Simulation summary

hybrid DFT (HSE06) gives amorphous InGaZnO4 with an O vacancy, quenched at a rate of 3 K/ps (independent structural model 2 with 168 atoms) (remark: a learned potential made the glass; not checked against measurements; corrected for the glass's own relaxation) a long-range migration barrier from the deepest site (charge +2) of 1.67 eV.